We ran r2SCAN+rVV10 on tetragonal Ag2BeSnTe4 in I-4 (temperature: 300) and found that its lattice thermal conductivity along the c axis at 300 K (BTE, r2SCAN) is 1.53 W/(m·K). We ran HSE06, on the structure from r2SCAN+U, of the electrons alone, at long wavelengths on monoclinic MnAsO4 (manganese(III) arsenate) in P21/c and found that its double refraction is 0.115 and its index of refraction (n) is 1.954. When cubic Cu6MnTaS8 in F-43m is calculated with DFT-r2SCAN, the Λ at κ_cum/κ_L = 0.5 (r2SCAN phonon BTE, 300 K) is 82.6 nm and the four-phonon (4ph) share of scattering among the phonons responsible for heat transport at 300 K from the Peierls–Boltzmann equation in r2SCAN is 17.3 %. When Nd3Bi2Se in P-3m1 is calculated with r2SCAN+rVV10 (remark: 4f moments left out), the net spin moment is 0.00 μ_B/atom. We ran DFT-r2SCAN on rhombohedral MgTi3N4 in R-3m and found that its net spin moment is 0.00 μ_B/atom. When tetragonal MnNi4Zn3 in I4/mmm is calculated with DFT-r2SCAN, the calculated E_g is 0.00 eV. We ran DFT-r2SCAN on cubic NpPd3 (1 1 0) in Pm-3m and found that its electron work function is 3.70 eV. When monoclinic Hg3ZrS2Cl6 in P21/c is calculated with DFT-HSE06, the calculated E_g^dir is 4.05 eV. When trigonal Sm6MgGe2S14 in P3 is calculated with DFT-r2SCAN, the mean atomic volume is 22.1 Å³ per atom. When RbSr(CO3)F in P-6m2 is calculated with Boltzmann equation in r2SCAN, the average relative linewidth ⟨Γ/ω⟩ at 300 K from the r2SCAN phonon Boltzmann equation is 15.22 %. When Heusler Cu2TiIn in Fm-3m (gap: HSE06) is calculated with r2SCAN, with independent particles, the absorber thickness for OD = 3 at λ = 193 nm is 47 nm, the index of refraction of the film at 193 nm is 1.15 and the film extinction coefficient at 193 nm is 2.36. We ran a fit to the RPA's screening (on r2SCAN's bands) on monoclinic Cu2Ga2Se3S in C2 and found that its screening parameter is 1.24 Å⁻¹. When orthorhombic Ba2ThO4 (1 1 0) in Pbam is calculated with DFT-r2SCAN, the valence band maximum below the vacuum level is 3.04 eV. When Sr3V5O12 in Ia-3d is calculated with r2SCAN+U, the net spin moment is 0.35 μ_B/atom. We ran DFT-r2SCAN on Zr2TlIn in P4/mmm and found that its E_form is -0.29 eV/atom. We ran DFT-HSE06 on orthorhombic ZnSnN2 in Pna21 and found that its calculated E_g is 1.36 eV. We ran r2SCAN+rVV10 on tetragonal MgSnAs2 in P-4m2 and found that its mean atomic volume is 27.2 Å³ per atom. We ran r2SCAN+rVV10, from the Fermi surface on CaTi2O4 in Cmcm and found that its ⟨ħω_p⟩ is 2.03 eV. We ran r2SCAN+rVV10 with independent particles and HSE06's gap, where absorption reaches 1 per μm on tetragonal Mg2HgZnS4 in I-42m and found that its photon energy at α = 1 × 10⁴ cm⁻¹ is 2.86 eV. We ran DFT-r2SCAN on orthorhombic Ni3Sn in Pmmn and found that its theoretical density is 9.76 g/cm³, its energy above the convex hull of competing phases is 14 meV atom⁻¹, its E_coh per atom is 4.43 eV/atom and its total density of states (TDOS) at E_F is 0.57 per eV per atom. When monoclinic SrCaYBiO6 (0 0 1) in P21 is calculated with DFT-r2SCAN, the E_surf is 1.15 J/m2. When trigonal Pd2SnSe3 in P-3m1 is calculated with r2SCAN+rVV10, the modulus of rigidity (G) is 21 GPa and the elastic modulus (E) is 56 GPa. We ran DFT-r2SCAN on rhombohedral Sc4N3 (01-15) in R-3m and found that its E_surf is 1.58 J/m2. When tetragonal AgCuCdSnSe4 in I-4 is calculated with DFT-HSE06, the calculated E_g^dir is 0.60 eV.